Computed values

When a two-thirds I-terminated, one-third H-terminated Si(111) surface held at −1% strain is calculated with LDA (remark: counted from the hydrogen-terminated face), the change in surface stress is -0.454 N/m.